Formula	Space group	Case	Theory	Remark	Magnetic moment per atom [μB/atom]
Sr3LaTa2Fe2O12	P1	spins ferromagnetic	hybrid DFT (HSE06)	-	0.45
Fe2PtB2	P4/mbm	-	EV93	-	0.86
NbVF6	I4/mmm	+1% biaxial strain in the (110) plane	DFT-PBEsol	-	0.00
SrBiFeNbO6	No. 146	-	rSCAN	-	0.40
ZrCrNi4Te6	No. 6	-	rev-vdW-DF2	-	0.07
MoMnCl5	C2/c	-	DFT-PBEsol	-	0.29
ZrMn2Pd9	P4/mmm	-	OFR2	-	0.72
Mn3As	No. 63	-	MS-PBEl	not the ground state	2.75